Computed values

GaAl5 in P-6m2 | PBEsol+D3(BJ) | density of states within about 0.4 eV of the Fermi energy 0.381 states/eV per atom
Sr2HgAsSb in Cmc21, (100) surface, 6.9 Å film | r²SCAN | surface formation energy 0.6 J/m^2
CuAu5Sn4, (110) film, about 12 Å thick | HSE | theoretical bandgap 0.0 eV
Cr2O6Te, (001)-oriented film, thickness ~9 Å, Se replacing the outermost O atoms | r²SCAN | work function 4.9 eV
Ba2Au4AlGe3 in P-4m2, neutral Ba interstitial, 30-atom cell, from the pure elements | HSE (remark: doubtful: it includes the strain energy of another functional's geometry) | energy of formation 2.8 eV
As2GaIn5P4 in P3m1, #156, neutral interstitial H atom, vs. pure elements, 36 atoms/cell | MACE-MPA-0 (machine-learned potential) | energy of formation 0.9 eV
Co4Ni in I4/m, #87 | MEAM (force field) | lowest optical phonon frequency at Γ (imaginary shown as negative) 192.2 cm^-1
Mo2C in Pnnm | r²SCAN | cell parameter a 4.695 Å | unit-cell edge length b 5.248 Å | unit cell dimension c 3.018 Å | crystal density 9.107 g/cm³ | average nearest-neighbour interatomic distance 2.100 Å | separation of the closest pair of atoms 2.100 Å; vs expt.: Mo2C (phase not stated): density = 9.18 g/cm³ (pycnometry)
Ag3Hg2In3Se8 in P-4, #81 | HSE | electron effective mass m* 0.07 m_e
Co2Si2W in Fmmm, #69 | BEEF-vdW | mean atomic volume 12 Å3/atom
filled skutterudite Ge12LaPt4, neutral antisite Ge on the Pt sublattice, vs. pure elements, 34 atoms/cell | GGA-PBEsol | energy of formation 1.6 eV
As3B2In3P2 in Cm, #8, Si incorporated on the As sublattice (next to 1 B), 1 of 9 replaced | GGA-PBEsol (remark: doubtful: it relaxed to a cell whose proportions differ from the given one's by over 8%) | substitution energy E_sub 0.6 eV
Au4NbTa7 in I4mm, #107 | PET-MAD-S 1.6 (machine-learned potential) | bulk elastic modulus 167 GPa
KYO2 in P63/mmc, (11-20) surface, 3.4 Å film | r2SCAN+D3(BJ) | theoretical Eg^dir 2.946 eV
FrGaSSe in P-1 | GGA-PBEsol | mean atomic volume 33 Å3/atom
GeS4Sc5, (110)-oriented film, ~12 Å slab cut parallel to {210} of the cubic parent structure, with Lu occupying the outermost Sc sites | HSEsol+SOC | density of states within about 0.2 eV of the Fermi energy 0.375 states/eV per atom